DFT results

formula & symmetry & system & method & remark & result \\
\hline
SiH2Cl2 adsorbed on W(110) & - & - & detailed balance with unit sticking on optB88-vdW//rev-vdW-DF2 & the same calculation in rev-vdW-DF2 missed its lab check on binding energies; some starts fell apart, so it may be short-lived & log10(k$_d$/s⁻¹) for desorption at 200 °C -10.0; log10(k$_d$/s⁻¹) for desorption at 300 °C -5.3; log10(k$_d$/s⁻¹) for desorption at 400 °C -2.1 \\
amorphous In-Ga oxide (In:Ga = 2:1) & - & O atom (bonded to 3 In at 2.03 to 2.12 Å), defect-free, quenched sample 1 & r2SCAN & such values missed their lab check; a learned potential made the glass & ¹⁷O NMR quadrupolar coupling parameter C_Q 5.07 MHz; electric field gradient asymmetry parameter 0.23 \\
zirconium trialuminide & I4/mmm & jump of one matrix aluminum atom into an adjacent vacant aluminum site, 2.93 Å hop from the 4d to the 4e Al sublattice, along (-0.5, 0, 0.12) in crystal coordinates, Al3Zr-type (D0_23) structure & PBEsol & not checked against measurements & saddle-point energy relative to the initial state 1.07 eV; backward hop barrier 0.60 eV \\
aqueous cleavage of the Si-O bond of Si(C2H5)(OH)2-OSiH3 (a cluster model of a low-k film or a silane's monolayer) by HF & - & 3 extra explicit H2O, [etchant] = 1 M, associative pathway & LC-ωPBE-D3(BJ)/SMD//B3LYP-D4 & this method missed its lab check & ΔG‡ at 25 °C (maximum rise in G from the reactants or any prior minimum) 72.7 kJ mol⁻¹; common logarithm of the transition-state theory (TST) rate per bond per second in 1 molar etchant at 25 °C 0.1 \\
amorphous In-Zn mixed oxide with a molar In-to-Zn ratio of 1:1 & - & metal atom (of those within 4 Å) whose 1s level changes most at an O vacancy (charge +2) & r2SCAN & such values missed their lab check, which had only other elements; a learned potential made the glass; some sites aren't minima in HSE06; some sites include a lasting rearrangement of the glass & average magnitude of C_Q = e²qQ/h for ¹¹⁵In over 7 sites where the species is In 262 MHz; smallest ¹¹⁵In NMR quadrupolar coupling magnitude C_Q among 7 sites where the atom in question is indium 176 MHz; largest absolute ¹¹⁵In quadrupole coupling constant C_Q among 7 sites where the atom is In 397 MHz; site-to-site variation in the absolute ¹¹⁵In quadrupole coupling constant C_Q (1σ, 7 indium sites) 78 MHz \\
baddeleyite (zirconium(IV) oxide) & - & Zr vacancy, charge -3, spin 1/2, about C1 symmetry, nucleus: O with 2 Zr at 1.92 to 1.96 Å, 2.86 Å from the atom with the most spin & r2SCAN on HSE06 geometries & this charge is never the stable one; in a test radical the isotropic part was over 25% off the all-electron value & Fermi contact hyperfine coupling a$_{iso}$ of ¹⁷O -4.69 MHz; anisotropic part b of the ¹⁷O hyperfine interaction (A∥ = a$_{iso}$ + 2b) -3.17 MHz \\
nitrogen adatom on a clean aluminum (111) surface & - & adsorbate loading of 0.91 per nm² & RPBE & the same calculation in r2SCAN+rVV10 missed its lab check & adsorption energy, negative when adsorption is favourable -6.08 eV; E(adsorbate/surface) − E(surface) − ½E(N$_2$) -1.01 eV \\
Ga$_2$O$_3$ in the amorphous state & - & O atom (bonded to 3 Ga; 2.89 Å from the defect) at an O vacancy (charge 0; the missing O was bonded to 3 Ga; nearest metals Ga at 1.5 Å, Ga at 1.6 Å, Ga at 2.5 Å, Ga at 3.3 Å and Ga at 3.3 Å) & r2SCAN & such values missed their lab check; a learned potential made the glass & ¹⁷O NMR quadrupolar coupling parameter C_Q 5.11 MHz; electric field gradient asymmetry parameter 0.54 \\
beta-trisilicon tetranitride & - & Ir interstitial, spin magnetic moments of 1 and 0 μB in charge states -2 and -3, respectively, metastable in charge state -2 & r2SCAN & one charge is never the lowest (negative U); this method missed its lab check & transition level ε(2-/3-) measured from the VBM 3.20 eV; transition level ε(2-/3-) measured down from the CBM 1.79 eV \\
zinc-blende InP & F-43m & O on P's site, neutral, 1 unpaired electron, 1e20 defects/cm³ & HSE06 (partly with r2SCAN force constants) + T-matrix and Boltzmann transport & the same calculation in r2SCAN missed its lab check; leaves out scattering by the defect's spin or reorientation & lattice thermal conductivity at room temperature with a boundary scattering length of 20 nm 4.58 W/(m·K); lattice thermal conductivity at room temperature with a boundary scattering length of 100 nm 11.8 W/(m·K); lattice thermal conductivity at room temperature with a boundary scattering length of 1000 nm 28.0 W/(m·K) \\
lone In atom on free-standing graphene with a N–O alternately co-doped double vacancy (4 rim atoms substituted) & - & - & HSE06+rVV10 on r2SCAN+rVV10 geometries & the same calculation in r2SCAN+rVV10 missed its lab check & −ΔE$_{ads}$ at the most stable site, relative to the free atom 2.51 eV; saddle-point energy for permeation relative to the free atom -0.03 eV; energy of the most strongly bound site measured from the adatom state on the pristine sheet -1.57 eV; energy relative to an adatom on the pristine sheet at the transition state for passing through 0.91 eV \\
elementary step Al(CH$_2$CHCH$_2$)(C$_2$H$_5$)$_2$* → Al(C$_2$H$_5$)$_2$* + CH$_2$CHCH$_2$* on RhAl(110) with mixed Al/Rh termination & - & - & optB88-vdW//rev-vdW-DF2 & the same calculation in rev-vdW-DF2 missed its lab check & activation energy (E$_a$) relative to the adsorbed reactant state 0.25 eV; apparent activation energy relative to the gas-phase reactant -2.00 eV \\